Simulation summary

1. orthorhombic LuNiAs [Cmcm, no. 63]: DFT-PBE max. atomic spin moment ms 0.000 Bohr magnetons
2. half-Heusler GdPtSb: DFT-PBE max. atomic spin moment ms 6.973 Bohr magnetons
3. hexagonal MnNBr [P6̄m2, no. 187]: LDA+U (remark: not the ground state) max. atomic spin moment ms 4.116 Bohr magnetons
4. monoclinic sodium ferrite [C2/m, no. 12]: LDA+U max. atomic spin moment ms 4.146 Bohr magnetons; vs experiment: NaFeO2 (β, Pna21): ordered moment = 4.2 μB (for Fe, 290 K)